First-principles data

InBr3 in R-3c | PBEsol+D3(BJ) | electron effective mass m*: 0.28 m_e
Pb3SnTi2O9 in Cmmm | MACE-MPA-0 (machine-learned potential) (remark: without LO-TO splitting) | highest-frequency Γ mode without LO–TO splitting: 769 cm⁻¹
In$_{2}$Cu in P4/mmm, #123, at 20 GPa | GGA-PBEsol | electronic DOS in a window of about ±0.2 eV centered on the Fermi energy: 0.283 states/eV per atom | enthalpy difference with respect to the Fm$\bar{3}$m structure: 118.0 meV/atom
Zn$_{5}$SeTe$_{4}$ in Imm2, #44, +0.75% biaxial strain in the (001) plane | Stillinger-Weber (force field) | energy relative to the unstrained structure: 0.798 meV/atom | mean biaxial stress (tension positive): 0.626 GPa
Zr$_{4}$Cr$_{2}$C$_{3}$N$_{3}$ in P4mm, #99, spins alternating (100) planes | GGA-PBE | average volume per atom: 11.6 Å^3/atom
KScO2 in R-3m, -0.8% biaxial strain in the (0001) plane | GGA-PBE | perpendicular strain ε$_{⊥}$ along the (0001) normal: 0.305 %
Sn$_{2}$SiGeO$_{8}$ in Pmmm, #47 | HSE06@PBE | theoretical band gap: 2.89 eV
C15 TiCo$_{2}$ in Fd$\bar{3}$m, #227 | GGA-PBEsol | cell parameter a: 6.544 Å | mass per unit volume: 7.856 g/cm^3 | mean nearest-neighbor separation: 2.447 Å [experiment: a = 6.704 Å (cubic)]